DFT results

* monoclinic Al₆As₆BiGaInSb (Cm): PBEsol In₂Al₆As₆BiSb–Ga₂Al₆As₆BiSb mixing energy (Cm endmembers as reference) -0.549 meV/atom
* orthorhombic Pb₄Se₅Sr (Immm), (010) surface, 12.2-Å-thick slab: r2SCAN mean NN distance 2.896 Å, vertical distance between the film's topmost and bottommost nuclei 9.274 Å, shortest interatomic distance 2.846 Å
* tetragonal Ir₂SnTi₂ (P4/mbm), neutral vacant Ir site (Va_Ir), periodic cell with 30 atoms: HSE12s electronic DOS in a window of about ±0.4 eV centered on the Fermi energy 0.318 states/eV per atom
* trigonal BaMgO₈Si₂Sr₂ (P3̄m1), Ga dopant on a Si site (Ga_Si), site fraction 1/6: r2SCAN+D3(BJ) computed widest DOS gap near the Fermi level EF 5.509 eV, computed HOMO-LUMO gap 0.000 eV
* TaMo8 (I4/mmm), (110) surface, 13.3 Å film: r2SCAN work function 4.53 eV
* AgZnGa (I4mm), Cd substituting for Zn, 1 in 9: r2SCAN electronic DOS in a window of about ±0.4 eV centered on the Fermi energy 0.235 states/eV per atom
* antiperovskite Co₃NPd, In dopant on a Pd site (In_Pd), site fraction 1/8: BLYP electronic DOS in a window of about ±0.4 eV centered on the Fermi energy 1.098 states/eV per atom, near-EF spin polarization -64.13 %, total spin magnetic moment of the cell 37.7 μB, largest local spin magnetic moment μ_spin 1.530 μB
* rhombohedral IPSrZr (R3m), (112̄0) surface, 8.1-Å-thick slab: r2SCAN surface energy per unit area 0.62 J m⁻²